Simulation summary

HSE06 predicts that a Ce atom occupying a Hf lattice site (Ce_Hf) in ordered Hf0.5Zr0.5O2 (Cmmm) (remark: this charge state isn't settled) has a nearest-neighbour Ce–O distance, charge state +2 of 2.10 Å and an off-center distance of the Ce dopant, charge state +2 of 0.51 Å.